Calculated properties

Crystal & Space group & System & Functional & Remark & Result \\
\hline
Al$_{2}$As$_{3}$P$_{3}$Sb$_{4}$ & P3m1 & - & DFT (PBE) & doubtful: the gap is so narrow that the bands may be crossed or inverted & theoretical band gap 0.02 eV \\
B1 CHf & - & +1% (110) biaxial strain, out-of-plane dimension fixed & MS2 & - & density of states within about 0.2 eV of the Fermi level 0.133 states/eV per atom \\
Li$_2$PbNAs & P4/mmm, No. 123 & +1% isotropic strain within the (001) plane & MACE-MPA-0 (machine-learned potential) & - & lowest optical phonon at the zone centre (negative if imaginary) -54.54 cm⁻¹ \\
AsBInSb & P3m1 & - & DFT (PBE) & without LO-TO splitting & highest zone-center phonon 563 cm-1 \\
AlIn$_{2}$N$_{7}$Sc$_{4}$ & R3m & uniaxial [0001] strain of +0.75% & DFT (PBE) & - & volume 11.6 Å³/atom \\
HfN$_{8}$Si$_{5}$ & Pm & - & DFT (PBE) & - & formation energy -1.01 eV/atom \\
LiNaNb$_{2}$O$_{6}$ & R3 & under 1.5 GPa & DFT (PBEsol) & - & static dielectric constant 40.4 \\
Ba$_{2}$PS$_{6}$Sb & Fm$\bar{3}$m & - & DFT-LDA & - & lattice constant a 9.656 Å; density 4.573 g/cm³; mean distance to the nearest neighbour 2.533 Å \\